{"formula": "perovskite BaTiO3", "case": "(110) film at 0% biaxial strain, space group R3m, pseudocubic axes a ≤ b, single domain at 0 K and fixed strain", "xc": "PBEsol", "remark": "the same calculation in r2SCAN+rVV10 missed its lab check; the cell is polar, so this may be a frozen ferroelectric's response", "average total (electronic + ionic) dielectric constant": 55.1, "through-thickness static relative permittivity": 43.9, "static dielectric constant along a": 54.5, "static εr along b": 54.5, "static relative permittivity along the c axis": 56.2}
{"formula": "gas-phase electron-impact dissociative ionization e + SnHF2 → SnHF⁺ + F + 2e", "xc": "PBE0-D3(BJ)//ωB97X-D3(BJ)", "remark": "not checked against measurements", "thermodynamic threshold (T = 0 K) [eV]": 12.75}
{"formula": "AlF adsorbed on Al/Ir-terminated IrAl(110)", "xc": "r²SCAN+rVV10//rev-vdW-DF2", "remark": "the same calculation in rev-vdW-DF2 missed its lab check", "adsorbate binding energy (negative = attractive) [eV]": -3.78, "reaction energy of formation from solid aluminum, gaseous HF and gaseous H2 [eV]": -3.33}
{"formula": "non-crystalline SiO2 with 4.1 surface OH groups per square nanometer", "case": "reaction O-[C3H9Si]* + AlMe2(OiPr) → O-AlMe(OiPr)* + [C3H9Si]Me (AlMe2(OiPr) = isopropoxodimethylaluminium) at a full inhibitor layer of (dimethylamino)trimethylsilane (bound by SiMe3(NMe2) + H* → SiC3H9* + C2H7N; 2.8 per nm²), supercell area of 1.45 nm²", "xc": "r²SCAN+rVV10", "remark": "one patch of a glass that a learned potential made; the slab has a lower form", "qB(reacting O, TS) from Bader charge analysis [e]": -1.70, "qB(reacting Si, TS) from Bader charge analysis [e]": 2.85, "qB(reacting Al, TS) from Bader charge analysis [e]": 2.48, "qB(reacting C, TS) from Bader charge analysis [e]": -0.71}
{"formula": "aluminium nitride (AlN)", "case": "Cd-on-Al substitution (Cd_Al), overall spin moment 1 μB when the defect charge is 0, 0 μB when it is -1", "xc": "HISS", "mass-weighted atomic displacement between the relaxed 0 and -1 charge states [amu^½ Å]": 1.64, "maximum displacement of any atom between the q = 0 and q = -1 geometries [Å]": 0.13}
{"formula": "tantalum(III) nitride (TaN)", "sg": "Fm-3m", "case": "oxygen atoms randomly occupying nitrogen lattice sites, concentration 12% on the nitrogen sublattice, 5.8 per 100 sites overall", "xc": "PBEsol", "remark": "the perfect host distorts too; many defects may have changed form on relaxing; a cell changed shape, which a film might not allow; not fully relaxed", "mass density [g cm⁻³]": 15.0, "volumetric strain with respect to the ideal crystal with an equal number of sites (error bar of at least 0.5 percentage points) [%]": 3.3}
{"formula": "non-crystalline Al2O3 with 7.2 surface OH groups per square nanometer", "case": "reaction O-H* + Mo(PhEt)2 → O-Mo(PhEt)(PhEt·H)* (Mo(PhEt)2 = bis(ethylbenzene)molybdenum) at a full inhibitor layer of bis(dimethylamino)dimethylsilane (bound by SiMe2(NMe2)2 + H* → SiC4H12N* + C2H7N; 1.8 per nm²), supercell area of 1.11 nm²", "xc": "optB88-vdW//r²SCAN+rVV10", "remark": "not checked against measurements; a spectator ligand has slipped on or left its metal; an unconfirmed saddle; crowded by its periodic images; one patch of a glass that a learned potential made; the slab has a lower form", "reaction barrier from the adsorbed state [eV]": 3.15}
{"formula": "ionizing collision of an electron with a free SiOF(OH) molecule producing SiO(OH) + F⁺ + 2e", "xc": "B2GP-PLYP-D3(BJ)//ωB97X-D3(BJ)", "remark": "not checked against measurements", "thermodynamic threshold (T = 0 K) [eV]": 23.63}
{"formula": "aqueous cleavage of the Ge-Si bond of GeH2-Si on an edge of a ten-atom cage cut from silicon and capped with H, as on a (100) face, with Si elsewhere (a cluster model of SiGe) by HF", "case": "microsolvated by 3 additional H2O, c(etchant) = 1 mol/L, direct path without an adduct", "xc": "r²SCAN-D4/SMD//B3LYP-D4", "remark": "this method missed its lab check; ωB97M-V's barriers for Ge and SiGe are far above those from measured etch rates", "ΔG‡(25 °C, largest rise from reactants or any earlier minimum) [kJ/mol]": 167.7, "common logarithm of the transition-state theory (TST) rate per bond per second in 1 molar etchant at 25 °C": -16.6}
{"formula": "oxygen interstitial (O_i) in a-InGaZnO4 quenched at a rate of 3 K/ps", "case": "site hosting a peroxide anion at net defect charge 0, cation–O distances 2.05 Å (Zn), 2.24 and 2.26 Å (both In) for one atom, 2.13 and 2.17 Å (both In) for the other", "xc": "r2SCAN", "remark": "a learned potential made the glass; not checked against measurements, and a related check on crystals missed; a single hole may be bound too weakly; one site in one model; includes a lasting rearrangement of the glass", "effective correlation energy U [eV]": -0.52}
{"formula": "germanium (100) surface, 2×1 dimer reconstruction, with one hydrogen atom on each dimer atom", "case": "reaction Ge-H* + SiH2Cl2 → Ge-Cl* + SiH3Cl, supercell area of 1.28 nm²", "xc": "r²SCAN+rVV10", "remark": "not checked against measurements", "reaction energy before product desorption, relative to the separated reactants [eV]": -0.11, "ΔE, separated reactants → separated products [eV]": 0.17, "E_des of the gaseous product [eV]": 0.28}
{"formula": "SiCl adsorbed on Co/Si-terminated CoSi2(110)", "xc": "rev-vdW-DF2", "q_Bader(ads) [e]": 0.03, "ΔΦ_ads at an area of 1.21 nm² per adsorbate [eV]": 0.09, "highest-frequency harmonic mode of the adsorbate [cm⁻¹]": 512}